Calculated properties

Compound; Space group; Case; Theory; Remark; Result
orthorhombic LaMg2Pd; Cmcm; r²SCAN geometry, a < c < b setting; LAK; -; "ρ₀λ product along a (constant mean free path approximation) 14.4 ×10⁻¹⁶ Ω m²; (ρ₀λ)_b, constant mean free path 47.5 ×10⁻¹⁶ Ω m²; (ρ₀λ)_c, constant mean free path 23.7 ×10⁻¹⁶ Ω m²; ratio λ/⟨σ⟩ of mean free path to direction-averaged conductivity (constant λ) 22.6 ×10⁻¹⁶ Ω m²"
amorphous SiO2 with a methylated surface, used as a model of SiOCH, having 2.8 Si-CH3 and 1.4 OH per square nanometer; -; "reaction O-H* + Ta(NMe2)5 → O-Ta(NMe2)4* + HNMe2 (Ta(NMe2)5 = pentakis(dimethylamido)tantalum) at a full inhibitor layer of (dimethylamino)trimethylsilane (bound by SiMe3(NMe2) + H* → SiC3H9* + C2H7N; 0.7 per nm²), surface cell area 1.45 nm², p = 10 Pa"; transition-state theory on optB88-vdW//r²SCAN+rVV10; "not checked against measurements; one patch of a glass that a learned potential made; the slab may have a lower form; with estimated vibrations"; "log10(r_net / s⁻¹) per site at 150 °C, competing reactions neglected 0.3; log10(r_net / s⁻¹) per site at 250 °C, competing reactions neglected -0.2; log10(r_net / s⁻¹) per site at 350 °C, competing reactions neglected -0.4"